Computed values

| crystal | symmetry | theory | avg. distance from Ag to its 4 NNs [angstrom] |
|---|---|---|---|
| Ag₂BiF₈ | C2/m | rev-vdW-DF2 | 2.042 |